First-principles data

At the PBEsol ΔSCF on HSE06 geometries level, a Si atom (bonded to 1 O at 1.65 Å and 3 Si at 2.34 to 2.51 Å; 1.1 Å into the Si from the interface) in a stack of Si$_{4}$O$_{5}$N$_{2}$ on (001) silicon (remark: atoms' shifts narrowly missed their lab check; one small model of the interface; the frozen core made Si's shifts 12% too large in test molecules) shows a core-level Si 2p binding-energy shift (relative to the mean line inside the Si) of 0.93 eV, an initial-state part of the Si 2p shift (relative to the mean line inside the Si) of 0.66 eV and a final-state (screening) part of the Si 2p shift (relative to the mean line inside the Si) of 0.27 eV.
According to r²SCAN ΔSCF on HSE06 geometries, a Si atom (bonded to 1 N at 1.87 Å and 3 Si at 2.35 to 2.43 Å; 1.9 Å from the defect's centre; 2.3 Å into the Si from the interface) at an N dangling bond (backed by two Si) (charge +1; 0.7 Å into the Si from the interface) in a stack of Si$_{3}$N$_{4}$ on (001) silicon (remark: atoms' shifts narrowly missed their lab check; one small model of the interface; the frozen core made Si's shifts 12% too large in test molecules) has a core-level Si 2p binding-energy shift (relative to the mean line inside the Si without the defect) of 1.37 eV.
At the PBEsol ΔSCF on HSE06 geometries level, a Si atom (bonded to 1 O at 1.66 Å and 3 C at 1.78 to 1.94 Å; 1.8 Å from the defect's centre; 0.1 Å into the 4H-SiC from the interface) at a C dangling bond (backed by three Si) (charge -1; 0.2 Å into the 4H-SiC from the interface) in a stack of 4H-SiC(1$\bar{1}$00)/SiO$_{2}$ interface structure (remark: atoms' shifts narrowly missed their lab check; one small model of the interface; the frozen core made Si's shifts 12% too large in test molecules) shows a core-level Si 2p binding-energy shift (relative to the same atom without the defect) of -1.09 eV, an initial-state part of the Si 2p shift (relative to the same atom without the defect) of -1.02 eV and a final-state (screening) part of the Si 2p shift (relative to the same atom without the defect) of -0.07 eV.
According to PBEsol ΔSCF on HSE06 geometries, a Si atom (bonded to 1 O at 1.65 Å and 3 N at 1.65 to 1.75 Å; 1.6 Å from the defect's centre; 0.3 Å into the amorphous SiO2 from the interface) at an O vacancy (charge 0; 1.4 Å into the amorphous SiO2 from the interface) in a stack of SiO$_{2}$-on-Si$_{3}$N$_{4}$ structure (remark: atoms' shifts narrowly missed their lab check; one small model of the interface; atoms move off their sites; the frozen core made Si's shifts 12% too large in test molecules) has a core-level Si 2p binding-energy shift (relative to the same atom without the defect) of -0.95 eV, an initial-state part of the Si 2p shift (relative to the same atom without the defect) of -0.82 eV and a final-state (screening) part of the Si 2p shift (relative to the same atom without the defect) of -0.13 eV.
At the HSE06 ΔSCF level, a Si atom (bonded to 4 O at 1.60 to 1.63 Å; 2.5 Å into the amorphous SiO2 from the SiO2/HfO2 interface nearest the channel's upper face) in a stack of HfO$_{2}$/SiO$_{2}$ bilayer on (001)-oriented Si$_{0.75}$Ge$_{0.25}$ epitaxially strained to the Si lattice (remark: atoms' shifts narrowly missed their lab check; one small model of the interface; the alloy is an ordered stand-in; the frozen core made Si's shifts 12% too large in test molecules; includes this model's interface dipole) shows a core-level Si 2p binding-energy shift (relative to the mean line inside the Si0.75Ge0.25) of 3.59 eV.
At the PBEsol ΔSCF on HSE06 geometries level, a Si atom (bonded to 4 Si at 2.33 to 2.37 Å; 1.9 Å into the Si from the Si/SiO2 interface at the channel's lower face) in a stack of HfO$_{2}$/SiO$_{2}$ (La-doped) on Si(001) (remark: atoms' shifts narrowly missed their lab check; one small model of the interface; the frozen core made Si's shifts 12% too large in test molecules) shows a core-level Si 2p binding-energy shift (relative to the mean line inside the Si) of -0.24 eV, an initial-state part of the Si 2p shift (relative to the mean line inside the Si) of -0.34 eV and a final-state (screening) part of the Si 2p shift (relative to the mean line inside the Si) of 0.10 eV.
According to HSE06 ΔSCF on r²SCAN geometries, a carbon divacancy ($\mathrm{v_{C}}$–$\mathrm{v_{C}}$) in 4H-carborundum (P6$_{3}$mc) (4H polytype, charge 0, on the C site with 4 Si at 1.89 Å, atom: Si with 3 C at 1.85 to 1.87 Å, 2.0 Å from the defect) (remark: such values missed their lab check; the frozen core may make Si's shifts 10 to 20% too large) has a core-level Si 2p binding-energy shift (relative to the same site in the perfect crystal) of 0.22 eV and a core-level Si 2p binding-energy shift (relative to the mean over Si's sites in the perfect crystal) of 0.20 eV.
According to HSE06 ΔSCF, a Si atom (bonded to 4 O at 1.59 to 1.62 Å; 6.0 Å into the amorphous SiO2 from the interface) in a stack of crystalline Si(110) with a nitrided SiO$_{2}$ overlayer (remark: atoms' shifts narrowly missed their lab check; one small model of the interface; the frozen core made Si's shifts 12% too large in test molecules; includes this model's interface dipole) has a core-level Si 2p binding-energy shift (relative to the mean line inside the Si) of 3.83 eV.